Calculations on tetragonal Pb3ZrHf2O9 (space group P4/mmm) (pressure: 5 GPa) with DFT (LDA) yield a calculated bandgap energy of 2.4 eV. With DFT-PBEsol, we obtain for cubic PbTiO3 (space group Pm-3m) (Pmmm initial structure) a calculated bandgap energy of 1.6 eV.